Simulation summary

beta-Si₃N₄ (P6₃/m), substitutional Se on the N site, on the N site with 3 Si neighbours at a mean 1.74 Å, net spin 0 μB at charge +1 and 1 μB at charge 0, in a metastable form at charge 0 by HISS (remark: one charge is never the lowest (negative U); from an extrapolated curve; such values missed their lab check) => lattice relaxation energy in charge state 0, starting from the relaxed structure of charge state +1 1.45 eV, SHR in charge state 0, from the geometry of charge state +1 23
4H-SiC (P6₃mc), Si vacancy, on the quasi-cubic site of Si, net spin 3 μB at charge -1 and 2 μB at charge -2, in a metastable form at charge -1 by HISS (remark: such values missed their lab check) => lattice relaxation energy in charge state -1, starting from the relaxed structure of charge state -2 0.41 eV, SHR in charge state -1, from the geometry of charge state -2 5.9, effective phonon energy ħΩ in charge state -1, along the -1/-2 configuration coordinate 63 meV, lattice relaxation energy in charge state -2, starting from the relaxed structure of charge state -1 0.43 eV, SHR in charge state -2, from the geometry of charge state -1 5.5, effective phonon energy ħΩ in charge state -2, along the -1/-2 configuration coordinate 70 meV